First-principles data

an α-In2Se3-type monolayer of Ga2Se2Te (Se-Ga-Te-Ga-Se from the bottom), lowest form kept from a search in a 1×2 cell, on the polar form's lattice, space group P21 / r²SCAN+rVV10 (remark: not checked against measurements; rough, as the gap is nearly or fully closed; the polar form is unstable; only roughly relaxed, and may have returned to the polar or another known form) / absolute value of the vacuum-level step across it: 0.00 V / thickness measured from the bottom atomic plane to the top atomic plane: 9.09 Å